DFT results

Q: What does r2SCAN meta-GGA give for Zn₂Si [P-3m1] (remark: doubtful)?
A: The resistivity times mean free path, ρλ (along c) is 5.537 10⁻¹⁶ Ω m².

Q: What does OFR2 give for Sr₂Mg₂PdPtSi₄ [C222]?
A: The density of states within about 0.2 eV of the Fermi level is 0.320 states/eV per atom.